Ag₅MnTe₆ in C2/m, no. 12 by HSE06 hybrid DFT -> theoretical band gap 0.00 eV